{"compound": "S substituting for Si at the coincidence interface of tetragonal MoSi₂(110) with bcc Ta(110)", "system": "solute coverage 1 atom per 1.06 nm², 3:7 coincidence cell, 24.7° rotation, Ta strained 1.4% and -3.1%", "method": "RPBE", "remark": "not checked against measurements; an idealized interface, with no sites tried inside the Ta", "solute binding energy at the most stable site relative to a substitutional site in bulk MoSi₂, negative if bound [eV]": -0.99}
{"compound": "substitutional Al on Si sites at the (103)[010] symmetric tilt grain boundary of C11b-MoSi₂", "system": "solute coverage of one atom per 0.99 nm²", "method": "RPBE", "remark": "not checked against measurements", "solute binding energy at the most stable site relative to a substitutional site in bulk MoSi₂, negative if bound [eV]": -0.36}